| compound | symmetry | case | method | remark | result |
|---|---|---|---|---|---|
| slab of Al₀.₂₅Ga₀.₇₅N with Si₃N₄-covered polar faces | - | N atom (bonded to 2 Si at 1.74 to 1.75 Å and 1 Al at 1.90 Å; 0.0 Å from the defect's centre; 1.1 Å into the amorphous Si3N4 from the interface at the metal face (0001) of Al0.25Ga0.75N) at an N dangling bond (backed by two Si and one Al) (charge -1; 1.1 Å into the amorphous Si3N4 from the interface at the metal face (0001) of Al0.25Ga0.75N) in a stack | HSE06 ΔSCF | atoms' shifts narrowly missed their lab check; one small model of the interface; includes this model's interface dipole | N 1s core-level shift relative to the mean binding energy inside defect-free Al₀.₂₅Ga₀.₇₅N -1.12 eV |
| hydroxylated monoclinic HfO2(-111), with 2.3 terminal OH, 2.3 bridging OH and 2.3 H2O per nm² | - | N atom (in C8H26N4Zr; bonded to H, 2 C and Zr; donating an H bond to O; one of 2 alike) of reacted Zr(NMe2)4 (turned into C8H26N4Zr (with H2 from the slab, on O)), coverage 0.76 per nm² | r2SCAN ΔSCF on r2SCAN+rVV10 geometries | not checked against measurements; other products may be lower | ΔBE(N 1s) relative to N bound to 2 C and Zr in Zr(NMe2)4(g) 1.84 eV; initial-state contribution to the N 1s core-level shift relative to N bonded to 2 C and Zr in gas-phase Zr(NMe2)4 2.19 eV; screening contribution to the N 1s binding-energy shift relative to N bonded to 2 C and Zr in tetrakis(dimethylamido)zirconium vapour -0.35 eV |
| α-gallium nitride | - | Cd_Ga-Liᵢ, charge 0, atom: N with 3 Ga at 1.93 to 1.95 Å, 1 Li at 1.95 Å and 1 Cd at 2.25 Å, 1.9 Å from the defect | HSE06 ΔSCF on r2SCAN geometries | such values missed their lab check | N 1s core-level shift relative to the perfect crystal -0.35 eV |
| hydroxylated anatase TiO2(001), with 4.7 terminal OH per nm² | - | N atom (bonded to H, C and N; donating an H bond to O) of intact adsorbed 1,2,4-triazole, coverage 0.78 per nm² | r2SCAN ΔSCF on r2SCAN+rVV10 geometries | not checked against measurements; the real surface's full reconstruction is left out | core-level N 1s binding-energy shift (relative to N bonded to H, C and N in gaseous triazole) -0.77 eV; initial-state part of the N 1s shift (relative to N bonded to H, C and N in gaseous triazole) 0.71 eV; final-state (screening) part of the N 1s shift (relative to N bonded to H, C and N in gaseous triazole) -1.48 eV |
| Si(100)-(2×1), with one H on each dimer atom | - | N atom (in C9H17N2Zr; bonded to 2 C and Zr; one of 2 alike) of the adsorbed product of the step Si-H* + ZrCp(NMe2)3 → Si-Zr(C5H5)(NMe2)2* + HNMe2, coverage 0.85 per nm² | PBEsol ΔSCF on r2SCAN+rVV10 geometries | not checked against measurements; the product may have lower forms | N 1s CLS relative to gas-phase ZrCp(NMe2)3 reference (N bonded to 2 C and Zr, mean over 3 atoms) -0.07 eV |
| clean Cu(111) surface | - | N atom (in C2H6N; bonded to 2 C, and to 2 Cu of the surface) of reacted Sn(NMe2)4 (split into C6H18N3Sn (on Cu) and C2H6N (on Cu)), adsorption density 0.67 nm⁻² | r2SCAN ΔSCF on r2SCAN+rVV10 geometries | not checked against measurements; other products may be lower | N 1s BE shift vs. N bonded to 2 C and Sn in Sn(NMe2)4(g) (WF of adsorbate-free surface added) -0.92 eV; ΔE_B(N 1s), initial-state part (vs. N bound to 2 C and Sn in gas-phase Sn(NMe2)4, adsorbate-free surface WF added) 1.64 eV; final-state (screening) part of the N 1s shift (relative to N bonded to 2 C and Sn in gaseous Sn(NMe2)4, after adding the adsorbate-free surface's work function) -2.56 eV |
| α-cristobalite SiO2(101) with 4.9 single silanols per nm² | - | N atom (in C6H17N2OZr; bonded to 2 C and Zr; one of 2 alike) of the adsorbed product of the step O-Zr(NEtMe)3* + H2O → O-Zr(NEtMe)2(OH)* + HNEtMe (earlier: Zr(NEtMe)4 binds at O-H and loses NEtMe as HNEtMe), coverage 0.61 per nm² | PBEsol ΔSCF on r2SCAN+rVV10 geometries | not checked against measurements; the product may have lower forms | N 1s core-level shift with respect to N bound to 2 C and Zr in gaseous Zr(NEtMe)4 0.09 eV |
| w-aluminum nitride | - | Mg_Al-Si_Al, charge 0, atom: N with 1 Si at 1.73 Å, 2 Al at 1.89 to 1.91 Å and 1 Mg at 2.07 Å, 1.7 Å from the defect | HSE06 ΔSCF on r2SCAN geometries | such values missed their lab check | N 1s core-level shift relative to the perfect crystal 0.16 eV |
| coherently strained Al₀.₂₅Ga₀.₇₅N on GaN(0001) | - | N atom (bonded to 1 Al at 1.90 Å and 3 Ga at 1.94 to 1.97 Å; 3.2 Å from the defect's centre; 1.6 Å into the Al0.25Ga0.75N from the interface at the N face (000-1) of GaN) at an N vacancy (charge +1; 1.6 Å into the Al0.25Ga0.75N from the interface at the N face (000-1) of GaN) in a stack | r2SCAN ΔSCF on HSE06 geometries | atoms' shifts narrowly missed their lab check; one small model of the interface; the alloy is an ordered stand-in; includes this model's interface dipole | N 1s core-level shift relative to the mean binding energy inside defect-free GaN 0.26 eV |
| cubic boron nitride (BN) | F4̄3m, no. 216 | C_B-Mg_B, charge -2, atom: N with 1 C at 1.41 Å, 2 B at 1.50 to 1.52 Å and 1 Mg at 1.82 Å, 1.4 Å from the defect | PBEsol ΔSCF on r2SCAN geometries | such values missed their lab check | N 1s core-level shift relative to the perfect crystal -1.67 eV |
| β-Si₃N₄(0001) slab terminated by 6.0 NH₂ and 6.0 NH per square nanometer of surface | - | N atom (in Cl5H5HfN3Si2; bonded to 2 H and Hf; accepting an H bond from N) of the adsorbed product of the step Hf-N-H* + Si2Cl6 → Hf-N-Si(SiCl3)Cl2* + HCl (earlier: HfCl4 binds at N-H and loses Cl as HCl, then NH3 replaces the grafted group's Cl with NH2, releasing HCl (three times); SiCl3 = trichlorosilyl), adsorption density 0.67 nm⁻² | HSE06 ΔSCF on r2SCAN+rVV10 geometries | not checked against measurements; the product may have lower forms | N 1s binding energy shift relative to N bonded to 3 H in gas-phase NH₃ -4.27 eV |